- CdI2-type SiS2 in P-3m1, V on Si's site: the study of a defect (r2SCAN+rVV10, against HSE06's band edges) energy of formation of the defect with the Fermi energy at the gap centre, in the growth limit that favours it 0.62 eV
- chalcopyrite cadmium tin diphosphide in I-42d, Na dopant on a Cd site: the study of a defect (r2SCAN, against HSE06's band edges) energy of formation of the defect with the Fermi energy at the gap centre, in the growth limit that favours it 1.24 eV
- orthorhombic MgSnAsP in I2_12_12_1, Bi dopant on a Sn site: the study of a defect (r2SCAN+rVV10, against HSE06's band edges) energy of formation of the defect with the Fermi energy at the gap centre, in the growth limit that favours it 1.45 eV
- Sb3AsS6 in Pmc21, Fe on Sb's site: the study of a defect (r2SCAN+rVV10, against HSE06's band edges) energy of formation of the defect with the Fermi energy at the gap centre, in the growth limit that favours it 0.90 eV
- rhombohedral Cd4ZnTe5 in R3m, Ag dopant on a Zn site: the study of a defect (r2SCAN+rVV10, against HSE06's band edges, with one trapped carrier's self-interaction removed) energy of formation of the defect with the Fermi energy at the gap centre, in the growth limit that favours it -0.05 eV
- HfTiO4 in P21212, interstitial Zn: the study of a defect (r2SCAN, against HSE06's band edges, with one trapped carrier's self-interaction removed) energy of formation of the defect with the Fermi energy at the gap centre, in the growth limit that favours it -1.12 eV, energy to form the interstitial from its elemental reservoir at a mid-gap Fermi level -1.12 eV
- monoclinic HfGe2O6 in C2/c, interstitial N: the study of a defect (r2SCAN, against HSE06's band edges) energy of formation of the defect with the Fermi energy at the gap centre, in the growth limit that favours it 5.05 eV, energy to form the interstitial from its elemental reservoir at a mid-gap Fermi level 4.02 eV
- orthorhombic Ag2S3 in Fdd2, As dopant on a S site: the study of a defect (r2SCAN+rVV10, against HSE06's band edges) energy of formation of the defect with the Fermi energy at the gap centre, in the growth limit that favours it 0.13 eV
- orthorhombic scandium sesquitelluride in Fddd, interstitial Ni: the study of a defect (r2SCAN+rVV10, against HSE06's band edges) energy of formation of the defect with the Fermi energy at the gap centre, in the growth limit that favours it 0.22 eV, energy to form the interstitial from its elemental reservoir at a mid-gap Fermi level 0.22 eV
- Cd3ZnTe4 in I-42m, Tl on Zn's site: the study of a defect (r2SCAN+rVV10, against HSE06's band edges, with one trapped carrier's self-interaction removed) energy of formation of the defect with the Fermi energy at the gap centre, in the growth limit that favours it 0.64 eV, ΔH_f of the defect at E_F = E_VBM + E_g/2 on its energetically preferred site, in its most favorable growth limit 0.64 eV
- tetragonal barium dioxide in I4/mmm, As dopant on an O site: the study of a defect (r2SCAN, against HSE06's band edges) energy of formation of the defect with the Fermi energy at the gap centre, in the growth limit that favours it 7.47 eV
- trigonal Zn4Ta2O9 in P-3c1, vanadium dopant on a Zn site: the study of a defect (r2SCAN, against HSE06's band edges) energy of formation of the defect with the Fermi energy at the gap centre, in the growth limit that favours it -0.48 eV